compound, case, theory, remark, q_stable at E_F = E_VBM of orthorhombic Hf0.5Zr0.5O2 [e], lowest-energy charge state with the Fermi level at the conduction-band minimum of orthorhombic Hf0.5Zr0.5O2 [e]
H interstitial near the o-Hf0.5Zr0.5O2(100)/a-Al2O3 interface, "depth of 0.1 Å in amorphous Al2O3 from interface 1, 1 O neighbor(s) in charge state +1, 2 Al neighbor(s) in charge state -1", HSE06, one site in one model; shallow levels aren't counted; its depth differs with its charge, 1, -1
O interstitial near the o-Hf0.5Zr0.5O2(100)/a-SiO2 interface, "5.6 Å into the orthorhombic Hf0.5Zr0.5O2 from interface 2, bonded to 2 Hf + 1 O at charge 0, bonded to 2 Hf + 1 Zr at charge -2", HSE06, one site in one model; shallow levels aren't counted, 0.00, -2